LiZn2ScS4 (No. 164) by r2SCAN+rVV10 -> crystal density 3.44 g cm⁻³, energy relative to competing phases 52 meV per atom, E_coh 4.14 eV/atom